Simulation summary

Q: What does derived from a search for surface states (r²SCAN+rVV10) give for tetragonal CuAlTe₂ (#122) (remark: may differ on a face or cut of like energy)?
A: The share of the crystal's semilocal gap that the face keeps is 62 %.

Task: estimate the derived from a search for surface states (r²SCAN) result for tetragonal CuAlSiSe₄ (#82).
Answer: share of the crystal's semilocal gap that the face keeps 70 %